Calculations on the reaction Ti(N(CH3)2)3(Cp)* → Ti(CH3NCH2)(N(CH3)2)2(Cp)* + H* on N/Ti-terminated TiN(100) with rev-vdW-DF2 (remark: this method missed its lab check; the barrier may be too low, as DFT didn't follow the whole path) yield a barrier height from the adsorbed reactant to the transition state of 0.83 eV and an energy of the activated complex relative to the reactant in the gas phase of -0.21 eV. With r2SCAN+rVV10, we obtain for the band of the bend of OH bonded to two Hf (the lower in wavenumber of 2 such; 3 modes per cell) at the reacting site before the step O-H* + TiCl4 → O-TiCl3* + HCl on hydroxylated monoclinic HfO2(-111), with 2.3 terminal OH and 2.3 bridging OH per nm² (1.3 nm² cell) (remark: not checked against measurements) a surface-normal component of the infrared intensity per cell of 82 km/mol. Calculations on the etch step (*Si)3Si(OH) + H2O(g) + NH3(g) → (*Si)2Si(OH)2 + *SiH + NH3(g) (H2O breaking the Si-Si back bond, with NH3 as the proton's relay) on (111)-oriented silicon in which every top surface atom carries one H atom (1.15 nm² cell) with RPBE//r2SCAN+rVV10 (remark: r2SCAN+rVV10 missed its lab check on barriers; a higher saddle may lie on the way; the saddle covers only part of the step) yield a forward barrier from the adsorbed state of 2.69 eV, a transition-state energy relative to the separated reactants of 2.21 eV and a reverse activation barrier with respect to the adsorbed final state of 1.75 eV. With HSE, we obtain for iridium incorporated on the silicon sublattice (IrSi) in α-quartz silicon dioxide [P3₂21, trigonal] (charge -1, spin 1, about C2 symmetry, nucleus: O with 1 Si at 1.60 Å and 1 Ir at 1.94 Å, 1.94 Å from the atom with the most spin, mean of 2 alike) a smallest-magnitude principal value of the ¹⁷O hyperfine tensor of -0.50 MHz, an oxygen-17 hyperfine interaction tensor eigenvalue with the middle absolute value of 10.2 MHz, a ¹⁷O HFC principal value Aii (greatest in magnitude) of -18.1 MHz and a core spin-polarisation contribution to A_iso(¹⁷O) of 9.51 MHz. With HSE, we obtain for substitutional N on the Si site with added H near the HfO₂/Si(001) interface (2.1 Å into the Si from interface 1, the upper (001) face of Si against HfO2) (remark: one site in one model; its depth differs with its charge) an integrated spin density in charge state +1 of 1 μB and a maximum Hirshfeld spin moment on a single atom (Si), charge state +1 of 0.12 μB. Calculations on the reaction Si2H6* + Cl* → SiH3SiH2* + HCl* on Ni-terminated δ-Ni2Si(100) (axes b < a < c) precovered with 5.7 Cl per nm² (1.05 nm² cell) with rev-vdW-DF2 (remark: this method missed its lab check on clean surfaces' barriers; the layer rearranges into a higher form than its reference, and a lower one may exist; it may split as it lands) yield an E_act vs. separately adsorbed reactants of 1.49 eV. Calculations on Si-site Mn at the coincidence heterointerface of CoSi₂(111) (Si termination) with Ru(0001) (one solute atom per 0.86 nm², matched at 7:13 surface cells, rotated by 5.2°, Ru strained by 2% and 2%) with GGA-PBEsol (remark: the same calculation in r2SCAN missed its lab check; an idealized interface, with no sites tried inside the Ru; the conductor would break within itself first) yield a change in Griffith work of interfacial separation per solute atom (Rice-Wang, negative if embrittling), solute on the ruthenium fracture surface of 2.04 eV. With LAK on r2SCAN geometries, we obtain for an O atom (bonded to 2 Ga and 1 Zn; 3.44 Å from the defect) at interstitial H (charge -1; as a hydroxyl; nearest metals Ga at 2.4 Å, Zn at 2.5 Å, Zn at 2.6 Å, Zn at 2.6 Å and Ga at 2.7 Å) in amorphous gallium-zinc oxide (2:1 Ga:Zn) (remark: such values missed their lab check; a learned potential made the glass; metals trap two of the electrons; includes a lasting rearrangement of the glass) a C_Q(¹⁷O) of 4.92 MHz. With rev-vdW-DF2, we obtain for the transition state for diffusion of F into the Co/Si-terminated CoSi2(110) surface (the most weakly bound atom of an adsorbed layer of 9.9 F atoms/nm² (8 per cell), with the others left on the surface, between its most stable site up to 2.15 Å deep and that 2.15 to 4.3 Å deep) (remark: the layer reconstructs the surface, and other reconstructions may be lower) a maximum displacement of a substrate atom due to all F atoms in the supercell of 1.54 angstrom and a total strain energy of the substrate in the simulation cell, arising from all its F atoms of 4.55 eV. With GGA-PBEsol, we obtain for interstitial chromium (Crᵢ) in 4H-silicon carbide (4H polytype, charge +1, 1 unpaired electron) an interatomic separation r(Cr-C) for the 3 C atoms closest to Cr of 2.12 angstrom, a Cr–C stretching force constant for the 3 nearest C neighbors of 8.5 eV/Å², an interatomic separation r(Cr-Si) for the 3 Si atoms closest to Cr of 2.13 angstrom, a Cr–Si stretching force constant for the 3 nearest Si neighbors of 13.9 eV/Å², a d(Cr–C) for the 4th–6th nearest C atoms of 2.26 angstrom and a radial spring constant between chromium and the 4th to 6th closest carbon atoms of 3.7 eV/Å². With PBEsol on r2SCAN geometries, we obtain for cobalt interstitial in amorphous ZnSnO₃ (mean over cells' lowest sites) (remark: not checked against measurements; a learned potential made the glass; charge or spin leaves the guest in some cells; this method may prefer other sites) a (2+/3+) level relative to the valence band maximum of 0.56 eV. Calculations on a hydrogen–hydrogen defect pair (Hᵢ–Hᵢ) in calcium fluoride (CaF₂) [Fm-3m, cubic] (charge 0, D3d symmetry, local vibrational mode: the 2nd highest of 3, mainly a rattling of the whole H2 molecule, 2-fold degenerate) with r²SCAN yield a fraction of the mode's kinetic energy on the other of the two defect H atoms of 0.48 and a proportion of the vibrational mode's kinetic energy carried by one atom of the defect's hydrogen pair of 0.48. Calculations on the aqueous cleavage of the Si-O bond of SiF3-OTi(OH)3 (a cluster model of a silicate of Ti) by water (3 further explicit waters, in pure water, associative path) with LC-ωPBE-D3(BJ)/SMD//B3LYP-D4 (remark: this method missed its lab check; the vibrations don't confirm a saddle; the metal has fewer neighbors than in many solids, so may react far more easily than its film; the metal may hold too few waters; forms with a further bridge, which can be much lower, were left out) yield a ΔG‡(25 °C, largest rise from reactants or any earlier minimum) of 56.5 kJ mol⁻¹ and a log10 of the Eyring rate constant per bond (s⁻¹) in pure water at 25 °C of 2.9. Calculations on 16-formula-unit rock-salt MgO supercell with 4 Al_Mg and 2 V_Mg (lowest arrangement found, stress-free, space group C2/m, pseudocubic axes a ≤ b ≤ c) with LDA (remark: the same calculation in PBEsol on the r2SCAN+rVV10 structure missed its lab check) yield an electronic dielectric constant along a of 3.10, a b-axis optical permittivity of 3.06 and a high-frequency dielectric constant along c of 3.06. With r2SCAN on r2SCAN+rVV10 geometries, we obtain for a C atom (in C6O5W; bonded to O and W; one of 4 alike) of reacted W(CO)6 (split into C6O5W (on Ga and N) and O (on Ga)) on clean GaN(10-10) surface (coverage 1.01 per nm²) (remark: other products may be lower; less sure, as electrons probably drifted into a level that the hole pulls down) a final-state Bader charge of C, including the core-hole charge of 0.33 e and an adsorbate's uptake of Bader electrons in response to core ionisation (overstates the charge transfer) of 0.39. Calculations on an ordered monolayer of the phosphonic acid C6H6F9O3P (R-PO(OH)2 → RPO3H* + H*, R = 1H,1H,2H,2H-perfluorohexyl, H* on a surface anion) on clean wurtzite ZnO(10-10) slab (1.99 molecules per nm², 1 per cell) with optB88-vdW on rev-vdW-DF2 geometries (remark: not checked against measurements) yield a SAM formation energy per molecule vs the unfunctionalized surface and gas-phase precursor (negative if exothermic) of -4.13 eV. With HSE06 (partly with r2SCAN force constants) + T-matrix, we obtain for O on N's site in BN [F-43m] (charge +1) (remark: not checked against measurements; the defect's scattering is probably a little low; a charged defect's resonance can depend on the cell's size) a lowest frequency of resonant phonon scattering, identified from phase shifts, sharp or broad of 18 THz. Calculations on the reactant adduct in the vapor-phase ligand-exchange step Hf(CH₃O)(CH₃)₃ + Al(CH₃)₃ → Hf(CH₃)₄ + Al(CH₃O)(CH₃)₂ (singlet) with PBE0-D3(BJ)//ωB97X-D3(BJ) (remark: not checked against measurements) yield a relative enthalpy ΔH at 298 K (isolated reactants taken as zero) of -79.6 kJ mol⁻¹. Calculations on a bilayer of WSiGeN4 (N-Si-N-W-N-Ge-N from the bottom) on WSi2N4 in AbBcBbA CaAbAaC stacking (sites lettered from the bottom, anions in capitals, strained to a common lattice) with HSE06 on r2SCAN+rVV10 geometries (remark: not checked against measurements) yield an absolute Γ-point VBM position (referenced to the vacuum above) of -5.985 eV, a layer-resolved VBM weight (layer 1, numbered bottom to top) of 4 %, a layer-resolved VBM weight (layer 2, numbered bottom to top) of 96 %, a CBM at K vs. vacuum (top surface) of -3.659 eV, a wavefunction weight on layer 1 from the bottom at the conduction band edge Ec of 100 % and a wavefunction weight on layer 2 from the bottom at the conduction band edge Ec of 0.00 %. Calculations on the band of the C-H stretch of CH3 bonded to C (the higher in wavenumber of 2 such; 2 modes per cell) at the reacting site after the step SiH3(NiPr2) → SiH3* + NiPr2* on adsorbate-free Mo(110) (1.1 nm² cell) with rev-vdW-DF2 (remark: the product may have lower forms) yield a mean internuclear distance r of the bonds taking part in the stretch of 1.102 angstrom. Calculations on the reaction O-H* + GaMe3 → O-GaMe2* + CH4 (first ligand exchange) on chlorinated α-Al2O3(0001), with 5.1 terminal Cl and 5.1 bridging OH per nm² (1.37 nm² cell) with r2SCAN+rVV10 yield a ZPE contribution to the adsorption energy of the precursor state before reaction of 0.05 eV. With r²SCAN, we obtain for rock salt AlN with Mg on 12.5% of the cation sites and Ge on 12.5% of the cation sites (stress-free, one quasi-random Al36Mg6Ge6N48 cell) (remark: the same calculation in r2SCAN+rVV10 missed its lab check) an energy relative to the wurtzite-type (B4) structure of 360.5 meV per formula unit. Calculations on interstitial O near the interface of amorphous HfO2 on amorphous InGa3Zn2O8 (3.4 Å into the amorphous HfO2 from interface 2, bonded to 2 Hf + 1 O at charge +2, bonded to 3 Hf at charge -2) with HSE (remark: one site in one model; includes a wider rearrangement of the stack; the defect moves or rebonds away from this site; not converged with the cell's size; its depth differs with its charge; this method missed its lab check; includes rebonding) yield a mass-weighted distortion ΔQ (+1/-2) of 29.4 amu^½ Å. Calculations on a Zn atom (bonded to 4 O; to 5 O without the defect; 2.47 Å from the defect) at an O vacancy (charge 0; the missing O was bonded to 2 Ga and 2 Zn; nearest metals Ga at 1.5 Å, Ga at 1.6 Å, Zn at 2.5 Å, Zn at 2.8 Å and Zn at 3.3 Å) in amorphous mixed oxide of indium, gallium and zinc in the atomic proportions 1:1:4 with r²SCAN (remark: such values missed their lab check; a learned potential made the glass; includes a lasting rearrangement of the glass) yield a ⁶⁷Zn quadrupolar coupling constant C_Q of -14.5 MHz and an EFG asymmetry parameter η of 0.59.